{"formula": "FeNiSb2Ti2", "sg": "R3m", "xc": "DFT-HSE06", "computed smallest direct band-gap energy Eg,dir [eV]": 1.68, "computed band gap in the presence of spin-orbit coupling [eV]": 1.50, "computed smallest direct gap including spin–orbit coupling (SOC) [eV]": 1.68}
{"formula": "C18H26CuN4O4", "sg": "P-1", "xc": "DFT-HSE06", "computed smallest direct band-gap energy Eg,dir [eV]": 3.72}
{"formula": "C9H10ClNO3", "sg": "Cc", "xc": "DFT-HSE06", "computed smallest direct band-gap energy Eg,dir [eV]": 5.09, "computed band gap in the presence of spin-orbit coupling [eV]": 5.00}
{"formula": "ZnO", "sg": "P63mc", "xc": "DFT-r2SCAN", "formation energy relative to the convex hull [meV atom⁻¹]": 0.0, "cohesive energy Ec [eV atom⁻¹]": 3.79, "crystallographic density Dx [g/cm³]": 5.73, "lab value": "ZnO (hexagonal, P63mc): cohesive energy 3.7563 eV per atom (0 K), density 5.66 g/cm³"}
{"formula": "Pt6Zn5Al", "sg": "Immm", "xc": "DFT-r2SCAN", "ρ × λ (worst axis) [×10⁻¹⁶ Ω m²]": 18.0}
{"formula": "silver pyrosilicate", "sg": "C2/m", "xc": "r2SCAN+SOC", "electronic band gap at the r2SCAN+SOC level [eV]": 0.50}
{"formula": "Cu6ZnGa2", "sg": "C2/m", "xc": "DFT-r2SCAN", "first-neighbor distance r(Cu–Ga) [angstrom]": 2.50, "first-neighbor distance r(Cu–Zn) [angstrom]": 2.56}
{"formula": "Mo2TaV2", "sg": "R-3m", "xc": "DFT-r2SCAN", "ε″ (interband, 0.5 eV)": 96, "ε″ (interband, 0.75 eV)": 83, "ε″ (interband, 1 eV)": 63, "ε″ (interband, 1.25 eV)": 40, "ε″ (interband, 1.5 eV)": 34, "ε″ (interband, 2 eV)": 29}
{"formula": "C21H16NOP", "sg": "P-1", "xc": "r2SCAN+rVV10 shifted to the HSE06 gap", "refractive index at 54° from [001] at a wavelength of 589 nm": 1.81, "refractive index at 589 nm in a direction 36° from the a axis": 1.89, "n(589 nm) at 46° from the b axis": 2.14}
{"formula": "GaMg2N4V", "sg": "Pmn21", "xc": "DFT-r2SCAN", "r2SCAN Eg w/o SOC [eV]": 2.69}
{"formula": "Br6PbPrTl", "sg": "P-31c", "xc": "r2SCAN+rVV10", "formation energy from the elements [eV atom⁻¹]": -1.48}
{"formula": "Li3NaNb4O12", "sg": "Im-3", "xc": "DFT-HSE06", "computed band-gap energy [eV]": 3.81}
{"formula": "O8P2PbRu", "sg": "C2/m", "xc": "DFT-r2SCAN", "occupation n_3p per P atom": 1.0, "barycentre of the filled part of the P 3p band referenced to the valence band edge Ev [eV]": -6.54, "occupation n_2p per O atom": 5.0, "barycentre of the filled part of the O 2p band referenced to the valence band edge Ev [eV]": -4.44}
{"formula": "Ca8Rh2Sr", "sg": "C2/m", "xc": "DFT-r2SCAN", "electronic DOS at the Fermi energy [per eV per atom]": 0.72}
{"formula": "AlC2Hf4Te", "sg": "P-6m2", "xc": "DFT-r2SCAN", "formation energy from the elements [eV atom⁻¹]": -0.81}
{"formula": "MnFe15", "sg": "Pm-3m", "xc": "r2SCAN+SOC", "orbital moment of Mn for a-axis magnetisation [μ_B]": 0.003}